{"compound": "Ba₃Be₂[B₄O₉(OH)](BO₃)", "space_group": "Cm", "method": "DFT-r2SCAN", "electron effective mass in a direction tilted 6 degrees from the c axis [m_0]": 0.66, "me* along b [m_0]": 0.70, "effective mass of conduction electrons along a direction inclined 6° to the reciprocal lattice vector a* [m_0]": 0.74}
{"compound": "Y₄N₂S₃", "space_group": "Pnnm", "method": "DFT-r2SCAN", "effective electron mass in the a direction [m_0]": 0.65, "me* along b [m_0]": 1.4, "electron effective mass along [001] [m_0]": 1.5}